First-principles data

tetragonal ordered In0.5Al0.5P in P-4m2 (+2.4% uniaxial deformation along [001]) was studied in DFT (LDA), where its atomic volume equals 22.3 Å3/atom.